When InSe/PtS2 bilayer is calculated with r2SCAN+rVV10, the binding energy is 12.9 meV/Å², the spacing is 3.34 Å and the interface dipole is -0.0537 eV. When MgBr2/phosphorene bilayer is calculated with r2SCAN+rVV10, the binding energy is 12.3 meV/Å², the spacing is 3.58 Å and the interface dipole is -0.119 eV. We ran r2SCAN+rVV10 on WSi2N4/PbBi2Te4 bilayer and found that its binding energy is 16.2 meV/Å², its spacing is 3.52 Å and its interface dipole is -0.140 eV. When MoSSe on MoTeS is calculated with r2SCAN+rVV10, the binding energy is 17.9 meV/Å², the spacing is 3.44 Å and the interface dipole is -0.106 eV. When WSTe/BiTeCl bilayer is calculated with r2SCAN+rVV10 (remark: unreliable, as it has next to no gap), the binding energy is 13.8 meV/Å², the spacing is 3.56 Å and the interface dipole is -0.757 eV. When InOCl/GeSe bilayer is calculated with r2SCAN+rVV10, the binding energy is 11.6 meV/Å², the spacing is 3.35 Å and the interface dipole is -0.0427 eV. When WSTe on MoSTe is calculated with r2SCAN+rVV10, the binding energy is 18.1 meV/Å², the spacing is 3.97 Å and the interface dipole is -0.0251 eV. We ran r2SCAN+rVV10 on W0.75Mo0.25Se2/WTe2 bilayer and found that its binding energy is 17.4 meV/Å², its spacing is 3.72 Å and its interface dipole is 0.0318 eV. We ran r2SCAN+rVV10 on MoTeSe/PtTe2 bilayer and found that its binding energy is 16.2 meV/Å², its spacing is 3.59 Å and its interface dipole is 0.0999 eV. When Bi2Te3/PtSTe bilayer is calculated with r2SCAN+rVV10 (remark: unreliable, as it has next to no gap), the binding energy is 14.5 meV/Å², the spacing is 3.75 Å and the interface dipole is 0.104 eV. When CH/TiNBr bilayer is calculated with r2SCAN+rVV10 (remark: unreliable, as it has next to no gap), the binding energy is 12.3 meV/Å², the spacing is 2.76 Å and the interface dipole is -0.626 eV. We ran r2SCAN+rVV10 on GeI2/CdI2 bilayer and found that its binding energy is 9.55 meV/Å², its spacing is 3.84 Å and its interface dipole is 0.00517 eV.